Simulation summary

When a neutral oxygen-site vacancy in Zr$_{6}$NO$_{2}$ (Pnnm) (36-atom supercell) is calculated with r²SCAN+D3(BJ)-ATM, the density of states within about 0.4 eV of the Fermi level is 0.542 states/eV per atom.
We ran DFT-PBEsol on cadmium replacing aluminum (next to 3 Ag and 9 Al) in AgAl (R$\bar{3}$m) (1-in-16 replacement) and found that its density of states within about 0.4 eV of the Fermi level is 0.294 states/eV per atom.
When CoSn$_{2}$ (cobalt distannide) (I4/mcm) is calculated with rev-vdW-DF2, the density of states within about 0.4 eV of the Fermi level is 0.552 states/eV per atom.
When Zn substituting for Al in YAg8Al4 (C2/m) (1 in 8) is calculated with hybrid DFT (HSE06), the density of states within about 0.4 eV of the Fermi level is 0.296 states/eV per atom.
We ran DFT-PBEsol on a neutral lanthanum-site vacancy (next to 3 P and 3 Te) in La$_{8}$P$_{3}$NTe$_{4}$ (R$\bar{3}$m) (32-atom supercell) and found that its density of states within about 0.4 eV of the Fermi level is 0.350 states/eV per atom.
We ran r²SCAN-L on cesium replacing barium in BaSi$_{2}$ (barium disilicide) (P6/mmm) (doped with 6.25% cesium) and found that its density of states within about 0.4 eV of the Fermi level is 0.511 states/eV per atom.
We ran rVV10 on calcium replacing yttrium in Mg$_{4}$LaY (F$\bar{4}$3m) (1-in-8 replacement) and found that its density of states within about 0.4 eV of the Fermi level is 1.023 states/eV per atom.
When Nb$_{2}$Pd$_{9}$Bi (P4/mmm) is calculated with WC, the density of states within about 0.4 eV of the Fermi level is 0.734 states/eV per atom.
We ran BEEF-vdW on boron replacing carbon in GdCoC (P4$_{2}$/mmc) (1-in-8 replacement) (remark: doubtful) and found that its density of states within about 0.4 eV of the Fermi level is 0.697 states/eV per atom, its spin polarisation near the Fermi level is 27.80 %, its net spin moment of the cell is 52.7 μB and its largest spin moment on one atom is 6.799 μB.
We ran rev-vdW-DF2 on a neutral germanium-on-vanadium antisite (6-fold site) in V$_{5}$GaGe$_{2}$ (C2/c) (32-atom supercell) and found that its density of states within about 0.4 eV of the Fermi level is 0.827 states/eV per atom.
We ran BLYP on Sc$_{2}$ZnAl$_{3}$ (Pmm2) (remark: doubtful) and found that its density of states within about 0.4 eV of the Fermi level is 0.555 states/eV per atom.
When Sc substituting for Y in MgYAu4Zn2 (R-3m) (1 in 4) is calculated with r²SCAN+D3(BJ)-ATM, the density of states within about 0.4 eV of the Fermi level is 0.350 states/eV per atom.
We ran hybrid DFT (HSE06) on Ca$_{3}$Ag$_{7}$Zn$_{2}$ (R$\bar{3}$m) and found that its density of states within about 0.4 eV of the Fermi level is 0.396 states/eV per atom.
We ran HSE12s on lead replacing titanium (8-fold site) in Ti$_{5}$Sn$_{3}$ (P6$_{3}$/mcm) (1-in-20 replacement) and found that its density of states within about 0.4 eV of the Fermi level is 0.563 states/eV per atom.
We ran DFT-PBEsol on Sn substituting for Ga (site 2 of 3) in Y2PdAu3Ga4 (C222) (1 in 12) and found that its density of states within about 0.4 eV of the Fermi level is 0.483 states/eV per atom.
When a neutral Au vacancy in AuAl (P4/nmm) (32-atom cell) is calculated with N12, the density of states within about 0.4 eV of the Fermi level is 0.271 states/eV per atom.
When a neutral Ge vacancy (next to 2 Ge, 2 Si, 7 Ti and 1 W) in WTi7Si5Ge3 (Pm) (32-atom cell) is calculated with DFT (LDA), the density of states within about 0.4 eV of the Fermi level is 0.731 states/eV per atom.
We ran PBEsol+U+SOC on GdAl2Si2 (P-3m1) and found that its density of states within about 0.4 eV of the Fermi level is 0.315 states/eV per atom, its largest spin moment on one atom is 6.888 μB and its largest orbital moment on one atom, in size is 0.001 μB.
When RuCo$_{7}$Ni$_{4}$ (P3m1) is calculated with DFT-PBEsol, the density of states within about 0.4 eV of the Fermi level is 1.117 states/eV per atom, the spin polarisation near the Fermi level is -47.10 % and the largest spin moment on one atom is 1.695 μB.
When a neutral gallium-on-ruthenium antisite in RuPdGa$_{2}$ (Fm$\bar{3}$m) (32-atom supercell) is calculated with r²SCAN+SOC, the density of states within about 0.4 eV of the Fermi level is 0.433 states/eV per atom.
When Ni$_{2}$PdSi$_{4}$ (Cm) is calculated with DFT (r2SCAN), the density of states within about 0.4 eV of the Fermi level is 0.325 states/eV per atom and the energy of mixing from Pd3Si4 and Ni3Si4 in the C2/m structure is 40.53 meV/atom.
When mercury replacing zinc in LaPdZn (Pnma) (1-in-8 replacement) is calculated with hybrid DFT (HSE06) (remark: doubtful: it relaxed to a cell whose proportions differ from the given one's by over 8%), the density of states within about 0.4 eV of the Fermi level is 0.497 states/eV per atom.
When Hf3Ti2S5Se5 (Cm) is calculated with rVV10, the density of states within about 0.4 eV of the Fermi level is 0.259 states/eV per atom.
We ran DFT (r2SCAN) on TiTa$_{2}$ (I4/mmm) and found that its density of states within about 0.4 eV of the Fermi level is 1.556 states/eV per atom.